DFT results

Task: estimate the DFT-r2SCAN result for Th₃GeSi₄ (Amm2).
Answer: formation energy from the elements -0.66 eV/atom